Calculated properties

Formula & Symmetry & System & Functional & Remark & Result \\
\hline
AlAu$_2$Ti(110) surface & No. 123 & 6.5 Å film & DFT (PBEsol) & - & surface energy σ 1.3 J/m2 \\
Ga$_2$GeS & No. 122 & - & mBEEF & - & E$_{form}$ -0.3 eV atom⁻¹ \\
LuNbO$_8$ScTa & No. 3 & - & r2SCAN meta-GGA & - & E$_{form}$ -3.5 eV atom⁻¹ \\
AlSeO4F & P-1 & - & WC & - & calculated widest DOS gap near the Fermi level E$_F$ 3.503 eV; calculated energy gap between occupied and unoccupied states 3.503 eV \\
Pt6PdNi & P4/mmm & - & r2SCAN meta-GGA & doubtful: the run may have ended in a false, metastable or unconverged electronic or spin state & density of states N(E) averaged over approximately E$_F$ ± 0.4 eV 1.196 states/eV per atom; spin polarization around the Fermi energy -22.56 %; highest spin magnetic moment among all atomic sites 1.091 μB \\
FeV$_2$W(110) surface & No. 225 & 10.4 Å film & DFT-LDA & - & calculated band-gap energy 0.0 eV \\
BiS$_6$Sb$_3$ & No. 11 & mercury-for-antimony substitution ($\mathrm{Hg_{Sb}}$) (site 1 of 3), 1 in 12 & DFT (PBEsol) & - & substitutional energy 0.9 eV \\
Al$_5$As$_3$Sb$_2$(010) surface & No. 8 & 6.2 Å film & HSE06 hybrid DFT & - & calculated E$_g$^dir 0.947 eV \\
Al$_7$Rh$_2$Ru$_5$ & No. 10 & copper-for-rhodium substitution ($\mathrm{Cu_{Rh}}$), 1 in 4 & r2SCAN+rVV10 & doubtful: it includes the strain energy of another functional's geometry & substitutional energy 1.2 eV \\
Ag$_2$CdS$_4$Si(100) surface & No. 121 & 8.3 Å film & SCAN+rVV10 & - & E$_{vac}$ − E$_{CBM}$ 5.5 eV \\
Al$_3$Ir$_2$RhZr$_3$ & No. 157 & neutral aluminum-on-zirconium antisite ($\mathrm{Al_{Zr}}$), 27-atom cell, from the pure elements & r2SCAN meta-GGA & - & ΔE$_f$ 1.1 eV \\
Cr$_4$GaW & No. 216 & - & rev-vdW-DF2 & - & density of states N(E) averaged over approximately E$_F$ ± 0.4 eV 0.734 states/eV per atom \\
Cu$_8$Mg$_3$Zr & No. 156 & iron-for-copper substitution ($\mathrm{Fe_{Cu}}$) (site 1 of 4), 1 in 24 & HSE12s & - & density of states N(E) averaged over approximately E$_F$ ± 0.4 eV 0.361 states/eV per atom; spin polarization around the Fermi energy -0.37 %; net spin magnetic moment per cell 2.698 μB; highest spin magnetic moment among all atomic sites 3.164 μB \\
Co$_5$CuNi & No. 160 & - & DFT (PBEsol) & - & net magnetization 1.2 μB/atom \\
H$_6$LuNaRu & No. 216 & hafnium-for-lutetium substitution ($\mathrm{Hf_{Lu}}$), 1 in 4 & DFT (PBEsol) & doubtful: the moment doesn't fit the electron count, so bands are partly filled on this k-mesh & calculated widest DOS gap near the Fermi level E$_F$ 2.382 eV; calculated energy gap between occupied and unoccupied states 0.000 eV \\
Ca4BiTe2Br & Cccm & - & r2SCAN meta-GGA & - & unit-cell edge length a 9.027 Å; b-axis length 12.68 Å; c-axis lattice parameter 9.048 Å; crystal density 4.517 g/cm³; average distance from each atom to its closest neighbor 3.145 Å; mean separation ⟨d⟩ between bismuth and its 6 closest neighbors 3.138 Å \\